First-principles data

rutile O2V in P42/mnm / WC (remark: doubtful: it includes the strain energy of another functional's geometry) / enthalpy of formation: -2.44 eV per atom [measured: formation enthalpy -713 kJ/mol (tetragonal)]
monoclinic Co3Se4 / DFT-PBEsol / enthalpy of formation: -0.33 eV per atom [measured: Co0.75Se (alloy): formation enthalpy -54.5 kJ/mol (298.15 K, recalculated from high-temperature measurements)]